DFT results

compound & space group & system & method & remark & result & experiment \\
\hline
hexagonal BN & - & P on the N site & r2SCAN+rVV10 with HSE06 band edges & may be too deep; the host's gap may be too narrow & trap level E$_t$ − E$_v$ (0/−1) 4.88 eV; trap depth E$_c$ − E$_t$ (0/−1) 0.63 eV & - \\
freestanding BiOCl monolayer with one Bi vacancy & - & - & r2SCAN+rVV10 + spin-orbit coupling & the same atoms are lower as another defect; such values missed their lab check & trap level E$_t$ − E$_v$ (0/−1) 0.33 eV; trap depth E$_c$ − E$_t$ (0/−1) 2.52 eV; vacuum-aligned ε(0/-1) -7.41 eV & - \\
GaInO$_4$Zn & R3m & As on the O site, substitutional site 3a, first coordination shell 1 × Ga and 3 × Zn, average site-to-neighbour distance 1.98 Å & DD-RSH-CAM & the host's gap may be too wide; this method missed its lab check & trap level E$_t$ − E$_v$ (0/−1) 3.54 eV; trap depth E$_c$ − E$_t$ (0/−1) 0.93 eV & - \\
wurtzite BeO & P6$_3$mc & Si in an interstitial position & r2SCAN with HSE06 band edges & a lower state may be missing; not converged with the cell's size; an unsure finite-size correction; the host's gap may be too narrow & trap level E$_t$ − E$_v$ (−2/−4) 7.53 eV; trap depth E$_c$ − E$_t$ (−2/−4) 2.04 eV & - \\
HfO2 & Pca21 & interstitial Co & HSE & a lower state may be missing; less sure for a partly filled d or f shell; the host's gap may be too narrow; this method missed its lab check & trap level E$_t$ − E$_v$ (0/−1) 5.29 eV; trap depth E$_c$ − E$_t$ (0/−1) 0.78 eV & - \\
C & Fd-3m & Tc on C's site, in its lowest form at each charge & HSE & - & trap level E$_t$ − E$_v$ (0/−1) 2.98 eV; ∂(ε(0/-1) − E$_{VBM}$)/∂P 1 meV/GPa; pressure coefficient of the (0/-1) transition level relative to the conduction band, as depth below the CBM 5 meV/GPa & - \\
Al$_2$MgO$_4$ spinel & - & B in an interstitial position & G₀W₀@r2SCAN + r2SCAN relaxation energies & a lower state may be missing; the host's gap may be too narrow; not converged with the cell's size; not checked against measurements & trap level E$_t$ − E$_v$ (+1/0) 6.15 eV & - \\
Hf_S in free-standing monolayer 1T-HfS$_2$ & - & - & rev-vdW-DF2 & such values missed their lab check & trap level E$_t$ − E$_v$ (+2/+1) 0.41 eV; trap depth E$_c$ − E$_t$ (+2/+1) 0.82 eV; vacuum-aligned ε(+2/+1) -6.11 eV; trap level E$_t$ − E$_v$ (+1/0) 0.82 eV; trap depth E$_c$ − E$_t$ (+1/0) 0.40 eV; vacuum-aligned ε(+1/0) -5.70 eV & - \\
CuAu-ordered AlAs$_2$Ga & P$\bar{4}$m2 & Sn on the Ga site, ordered alloy & HSE06 + a hydrogenic model with r2SCAN's band mass & not converged with the cell's size; this method missed its lab check & trap level E$_t$ − E$_v$ (+1/0) 1.83 eV; trap depth E$_c$ − E$_t$ (+1/0) 0.02 eV & - \\
3C-SiC & F-43m & C on Si's site next to O on C's site, in its lowest form at each charge & r²SCAN & not checked against measurements & trap level E$_t$ − E$_v$ (+2/+1) 0.88 eV; ∂(ε(+2/+1) − E$_{VBM}$)/∂P 3 meV/GPa; pressure coefficient of the (+2/+1) transition level relative to the conduction band, as depth below the CBM -6 meV/GPa & - \\
c-In$_2$O$_3$ & - & Al on the In site adjacent to C on the O site, minimum-energy configuration at every charge state & DD-r2SCAN & not checked against measurements & trap level E$_t$ − E$_v$ (+4/+2) 2.73 eV; ∂(ε(+4/+2) − E$_{VBM}$)/∂P -20 meV/GPa; pressure coefficient of the (+4/+2) transition level relative to the conduction band, as depth below the CBM 56 meV/GPa & - \\
N substituting for an inner S atom in freestanding single-layer TiS$_3$ & - & - & dielectric-dependent range-separated hybrid r2SCAN & such values missed their lab check & trap level E$_t$ − E$_v$ (+1/0) 0.20 eV; trap depth E$_c$ − E$_t$ (+1/0) 1.31 eV; vacuum-aligned ε(+1/0) -5.83 eV; trap level E$_t$ − E$_v$ (0/−1) 0.90 eV; trap depth E$_c$ − E$_t$ (0/−1) 0.61 eV; vacuum-aligned ε(0/-1) -5.13 eV & - \\
SeZn & - & Ga on the Zn site & HSE06 + a hydrogenic model with r2SCAN's band mass & the host's gap may be too narrow; this method missed its lab check & trap level E$_t$ − E$_v$ (+1/0) 2.40 eV; trap depth E$_c$ − E$_t$ (+1/0) 0.02 eV & SeZn (F-43m): defect level below the conduction band = 27.9 meV (for Ga, donor), defect level below the conduction band = 27.2 meV (for Ga, donor) \\
zinc-blende GeSi & F-43m & Co on Si's site & G₀W₀@r2SCAN + r2SCAN relaxation energies & less sure for a partly filled d or f shell; a charge may not be stable; not converged with the cell's size; not checked against measurements & trap level E$_t$ − E$_v$ (+1/0) 0.25 eV & - \\
InP & - & Pt on the In site & r2SCAN+rVV10 with HSE06 band edges & spin-orbit coupling matters here, and is left out; less sure for a partly filled d or f shell; a charge may not be stable & trap level E$_t$ − E$_v$ (−1/−2) 1.34 eV; trap depth E$_c$ − E$_t$ (−1/−2) 0.08 eV & - \\
wurtzite GaN & P63mc & Re on Ga's site, in its lowest form at each charge & HSE & not checked against measurements & trap level E$_t$ − E$_v$ (+2/+1) 2.01 eV; ∂(ε(+2/+1) − E$_{VBM}$)/∂P -9 meV/GPa; pressure coefficient of the (+2/+1) transition level relative to the conduction band, as depth below the CBM 47 meV/GPa & - \\
AsGa & - & Pt on the Ga site & G₀W₀@r2SCAN + r2SCAN relaxation energies & spin-orbit coupling matters here, and is left out; less sure for a partly filled d or f shell; a charge may not be stable; not converged with the cell's size; not checked against measurements & trap level E$_t$ − E$_v$ (−1/−2) 1.28 eV & - \\
interstitial Ti inside the layer of free-standing monolayer InSe & - & - & HSE & the same atoms are lower as another defect; such values missed their lab check & trap level E$_t$ − E$_v$ (+1/0) 1.31 eV; trap depth E$_c$ − E$_t$ (+1/0) 0.96 eV; vacuum-aligned ε(+1/0) -5.13 eV; trap level E$_t$ − E$_v$ (0/−1) 2.03 eV; trap depth E$_c$ − E$_t$ (0/−1) 0.24 eV; vacuum-aligned ε(0/-1) -4.41 eV & - \\
Al$_7$N$_8$Sc & Cm & Zn in an interstitial position, ordered alloy & G₀W₀@r2SCAN + r2SCAN relaxation energies & a lower state may be missing; not converged with the cell's size; a charge may not be stable; the host's gap may be too narrow; not checked against measurements & trap level E$_t$ − E$_v$ (0/−1) 5.56 eV & - \\
tetragonal BaO$_3$Ti & - & Cu on the Ti site & G₀W₀@r2SCAN + r2SCAN relaxation energies & the perfect host is probably unstable at 0 K; less sure for a partly filled d or f shell; the host's gap is unsure; a doubtful quasiparticle; not converged with the cell's size; not checked against measurements & trap level E$_t$ − E$_v$ (−2/−3) 3.23 eV & - \\
a vacancy of S beside a vacancy of S across the layer in free-standing monolayer 1T-ZrS2 & - & - & HSE & a shallow level, mostly set by the cell's size; depends on the cell's size; such values missed their lab check & trap level E$_t$ − E$_v$ (+2/+1) 1.47 eV; trap depth E$_c$ − E$_t$ (+2/+1) 0.59 eV; vacuum-aligned ε(+2/+1) -5.64 eV & - \\
free-standing 2H-MoS$_2$ monolayer with an adsorbed Hf atom & - & - & r2SCAN+rVV10 + spin-orbit coupling & the same atoms are lower as another defect; such values missed their lab check & trap level E$_t$ − E$_v$ (+2/+1) -0.10 eV; trap depth E$_c$ − E$_t$ (+2/+1) 1.83 eV; vacuum-aligned ε(+2/+1) -6.23 eV; trap level E$_t$ − E$_v$ (+1/0) 0.83 eV; trap depth E$_c$ − E$_t$ (+1/0) 0.90 eV; vacuum-aligned ε(+1/0) -5.29 eV & - \\
Ti_Mo + H adatom pair in a suspended 2H-MoSe$_2$ monolayer & - & - & r2SCAN+rVV10 & depends on the cell's size; the same atoms are lower as another defect; such values missed their lab check & trap level E$_t$ − E$_v$ (+1/0) -0.20 eV; trap depth E$_c$ − E$_t$ (+1/0) 1.77 eV; vacuum-aligned ε(+1/0) -5.78 eV & - \\
W interstitial within a freestanding 2H-WTe$_2$ monolayer & - & - & r2SCAN+rVV10 + spin-orbit coupling & such values missed their lab check & trap level E$_t$ − E$_v$ (−1/−2) 1.50 eV; trap depth E$_c$ − E$_t$ (−1/−2) -0.64 eV; vacuum-aligned ε(-1/-2) -3.09 eV & - \\